Calculated properties

Within PBE+D3, the (100) face of orthorhombic PbSnOF2 (Pmmn, No. 59) (15.9 Å thick) (remark: doubtful: it includes the strain energy of another functional's geometry) is found to have a specific surface energy of 0.41 J/m^2. orthorhombic WSnS2Te2 (Imm2, No. 44) was studied in PET-MAD-S 1.6 (machine-learned potential), where its minimum optical phonon frequency ω_min at the Γ point (imaginary modes negative) equals 38.84 cm^-1. Within DFT-PBEsol, a neutral Ge interstitial in Sn2SiGe3 (P3m1) (24-atom cell, from the pure elements) is found to have an E_form of 2.21 eV. monoclinic ordered Si0.5Ge0.5 (C2/m, No. 12) was studied in PBE0@PBE, where its theoretical direct gap Eg,dir equals 1.808 eV. A neutral P vacancy (site 4 of 4) in In2GaAl3P6 (Cm) (36-atom cell, from the pure elements) was studied in PW91 (remark: doubtful: it includes the strain energy of another functional's geometry), where its E_form equals 2.80 eV. Within DFT (LDA), the (0001) face of trigonal Au2Cu (P-3m1, No. 164) (13.4 Å thick) is found to have a work function φ of 5.19 eV. Within DFT-PBE, the (11-20) surface of AlInN2 (R3m) (8.2 Å film) is found to have an ionisation energy of 5.10 eV. orthorhombic Mg6SnAs (Amm2, No. 38) was studied in vdW-DF-cx, where its average DOS within approximately ±0.4 eV of the Fermi level equals 0.363 states/eV per atom. Se substituting for Br in a sheet of Sc2F3Br3 (1 in 12) was studied in r2SCAN+rVV10, where its net spin magnetization integrated over the cell equals 1 μB and its largest atomic spin magnetic moment equals 0.527 μB. Within DFT-PBEsol, a neutral Si vacancy in C40 CrSi2 (P6222) (27-atom cell) is found to have a mean outward relaxation of the nearest neighbours around the defect of -0.048 Å and a greatest distance moved by any host atom of 0.206 Å. Within DFT-PBEsol, trigonal CdGeN2 (cadmium germanium nitride) (P3m1, No. 156) is found to have an average DOS within approximately ±0.2 eV of the Fermi level of 0.114 states/eV per atom, a polycrystalline shear modulus in the Voigt-Reuss-Hill approximation of 48.67 GPa, a Young's modulus (Voigt–Reuss–Hill average) of 129.7 GPa, an elastic modulus C11 of 174.1 GPa, an elastic modulus C12 of 91.39 GPa and an elastic modulus C13 of 87.52 GPa. trigonal SnSi5 (P3m1, No. 156) was studied in GLLB-SC, where its theoretical band-gap energy equals 0.33 eV.